Calculated properties

rhombohedral InBN2 (R3m, No. 160) by LDA (remark: without LO-TO splitting) => ω_max(Γ) 1172 cm^-1
AlB2-type NbB2 by PBEsol (remark: without LO-TO splitting) => ω_max(Γ) 818 cm^-1
tetragonal GaBP2 (P-4m2, No. 115), at 1.5 GPa by r2SCAN (remark: without LO-TO splitting) => ω_max(Γ) 690 cm^-1
hexagonal TaCdSe2 (P-6m2, No. 187) by PBE (remark: without LO-TO splitting) => ω_max(Γ) 268 cm^-1